First-principles data

| compound | space group | case | functional | remark | calculated energy band gap [eV] |
|---|---|---|---|---|---|
| Nb4GaSb2 | I4/mcm | (101) face, 11.2 Å slab | HISS | - | 0.00 |
| Be3Zn3SiGe5As12 | C2 | - | HSE06 | - | 1.40 |
| Hf4NbC5 | I4/m | (100) surface, 14.5 Å film | mBEEF | - | 0.00 |
| Sc3PdGe3 | C2/m | - | HISS | - | 0.00 |
| Ba2CaGa2P4 | C2/m | - | SCAN0 | - | 1.74 |
| yttrium monocarbide | C2/m | (010) face, 8.7 Å slab | r2SCAN+SOC | - | 0.00 |
| SrAu3 | R-3m | - | BLYP | - | 0.00 |
| Rh3Zn2Al | Cmmm | (010) face, 18.9 Å slab | optB88-vdW | - | 0.00 |
| TaTi2SiC4 | P3m1 | (11-20) face, 6.5 Å slab | GGA-PBEsol | - | 0.00 |
| KNa4I5 | Immm | (100) face, 4.6 Å slab | TASK | doubtful: the result may have an error that comes from the set-up or the analysis | 5.96 |
| LaAuS2 | Pmma | (001) face, 5.8 Å slab | HSE06 | - | 1.85 |
| PdAuCuSn2 | - | (11-20) thin film, around 9 Å in thickness, indices relative to the ordered structure's axes, outermost Sn exchanged for Sb | HSEsol | - | 0.00 |
| InAl4N4Sb | I-4 | - | TPSS | - | 1.11 |
| Rh2In2Sn | P-3m1 | (10-10) face, 3.8 Å slab | HISS+SOC | - | 0.00 |
| La3RhNi2Sn3 | P-62m | - | HSE06 | - | 0.00 |
| Rb2ZrBr6 | Fm-3m | - | GW (G₀W₀@r2SCAN) | - | 5.13 |